Computed values

We ran DFT (PBEsol) on neutral Vac_In in InAl₅N₆ in P3m1, no. 156 (48-site supercell, all Δμ = 0 relative to the elemental phases) and found that its defect formation enthalpy ΔH_f is 5.26 eV. We ran HSE06 hybrid DFT on a neutral Ga vacancy (site 2 of 2) in Ga3AlAs2Sb2 in C2 (32-atom cell, from the pure elements) (remark: doubtful: it includes the strain energy of another functional's geometry) and found that its defect formation enthalpy ΔH_f is 3.35 eV. When neutral Vac_O (site 2 of 2) in MnZnTi₂O₆ in R3, no. 146 (40-site supercell, all Δμ = 0 relative to the elemental phases) is calculated with r2SCAN meta-GGA, the defect formation enthalpy ΔH_f is 5.84 eV. When neutral Vac_K (12-fold site) in K₈Na₃Tl₁₃ in R-3m, no. 166 (24-site supercell, all Δμ = 0 relative to the elemental phases) is calculated with PET-OMAD-S (machine-learned potential), the defect formation enthalpy ΔH_f is 0.60 eV. When neutral Sc_Zn in ScRhNiZn in F-43m, no. 216 (32-site supercell, all Δμ = 0 relative to the elemental phases) is calculated with r2SCAN meta-GGA, the defect formation enthalpy ΔH_f is -0.20 eV. We ran DFT-LDA on neutral Vac_O (site 2 of 4) in Al₂TaNbO₈ in C2, no. 5 (24-site supercell, all Δμ = 0 relative to the elemental phases) (remark: doubtful: it includes the strain energy of another functional's geometry) and found that its defect formation enthalpy ΔH_f is 6.10 eV. When neutral Biᵢ in RbKSn₂Bi₂ in P3m1, no. 156 (24-site supercell, all Δμ = 0 relative to the elemental phases) is calculated with DFT (PBEsol), the defect formation enthalpy ΔH_f is 1.08 eV. We ran MACE-MPA-0 (machine-learned potential) on neutral Vac_Ca in CaIr₂Si in I4₁/amd, no. 141 (32-site supercell, all Δμ = 0 relative to the elemental phases) and found that its defect formation enthalpy ΔH_f is 3.94 eV. When neutral Vac_N (site 2 of 7) in Ga₄Al₄N₇P in Cm, no. 8 (32-site supercell, all Δμ = 0 relative to the elemental phases) is calculated with DFT-LDA (remark: doubtful: it includes the strain energy of another functional's geometry), the defect formation enthalpy ΔH_f is 4.44 eV. We ran HSE06 hybrid DFT on neutral Vac_Si (site 3 of 9) in SnGe₄Si₉ in R3m, no. 160 (42-site supercell, all Δμ = 0 relative to the elemental phases) (remark: doubtful: it includes the strain energy of another functional's geometry) and found that its defect formation enthalpy ΔH_f is 4.17 eV. When neutral Vac_B (10-fold site) in Co₄B₃ in C2/c, no. 15 (B-rich limit, 42-atom supercell) is calculated with SevenNet-l3i5 (machine-learned potential), the defect formation enthalpy ΔH_f is 1.18 eV. When neutral Vac_As (next to 6 Nb) in TaNb₇As₂P₆ in Cm, no. 8 (32-site supercell, all Δμ = 0 relative to the elemental phases) is calculated with r2SCAN+SOC (remark: doubtful: it includes the strain energy of another functional's geometry), the defect formation enthalpy ΔH_f is 3.87 eV. We ran N12 on neutral Vac_Y in YCoGe in P4/nmm, no. 129 (24-site supercell, all Δμ = 0 relative to the elemental phases) (remark: doubtful: it includes the strain energy of another functional's geometry) and found that its defect formation enthalpy ΔH_f is 3.74 eV. When neutral Hᵢ in Ti₂Nb₈Ge₃Si₃ in P1, no. 1 (32-site supercell, all Δμ = 0 relative to the elemental phases) is calculated with optB88-vdW (remark: doubtful: it includes the strain energy of another functional's geometry), the defect formation enthalpy ΔH_f is -0.20 eV. We ran DFT (PBEsol) on neutral Vac_Ga in InGaAl₄As₆ in P3m1, no. 156 (48-site supercell, all Δμ = 0 relative to the elemental phases) (remark: doubtful) and found that its defect formation enthalpy ΔH_f is 3.33 eV. When neutral Vac_Te (site 5 of 5) in Ge₃Sb₂SeTe₅ in Cm, no. 8 (33-site supercell, all Δμ = 0 relative to the elemental phases) is calculated with HSE06 hybrid DFT (remark: doubtful: it includes the strain energy of another functional's geometry), the defect formation enthalpy ΔH_f is 2.03 eV. When a neutral F vacancy in CsHgAlF6 in P312 (27-atom cell, from the pure elements) is calculated with r2SCAN+D3(BJ)-ATM, the defect formation enthalpy ΔH_f is 3.84 eV. When a neutral Ga vacancy (site 6 of 7) in Ga7P3As3Sb in Cm (42-atom cell, from the pure elements) is calculated with PET-OMat-S+D3(BJ) (machine-learned potential), the defect formation enthalpy ΔH_f is 3.15 eV. When neutral Va_V in V₂Ir₃Zn in P4/mmm, no. 123 (24-site supercell, all Δμ = 0 relative to the elemental phases) is calculated with r2SCAN meta-GGA, the defect formation enthalpy ΔH_f is 2.43 eV. We ran PET-OMat-S (machine-learned potential) on a neutral Si vacancy (site 1 of 2) in MgRh2Zn3Si2 in P3m1 (32-atom cell, from the pure elements) and found that its defect formation enthalpy ΔH_f is 1.78 eV. When neutral Vac_S (site 6 of 6) in PbCdS₂ in P1, no. 1 (24-site supercell, all Δμ = 0 relative to the elemental phases) is calculated with r2SCAN+rVV10, the defect formation enthalpy ΔH_f is 2.82 eV. We ran mBEEF on neutral Vac_Pt (site 2 of 4) in HfPt₉Sn₂ in P4/mmm, no. 123 (24-site supercell, all Δμ = 0 relative to the elemental phases) (remark: doubtful: it includes the strain energy of another functional's geometry) and found that its defect formation enthalpy ΔH_f is 0.63 eV. When neutral Vac_C (4-fold site) in GeSi₄C₄Sn in Cm, no. 8 (30-site supercell, all Δμ = 0 relative to the elemental phases) is calculated with r2SCAN+D3(BJ), the defect formation enthalpy ΔH_f is 3.87 eV. When a neutral Pt-on-Se antisite (site 1 of 4) in SnPt3Se8 in P-3m1 (36-atom cell, from the pure elements) is calculated with HSE06+D3(BJ) (remark: doubtful: it includes the strain energy of another functional's geometry), the defect formation enthalpy ΔH_f is 1.27 eV.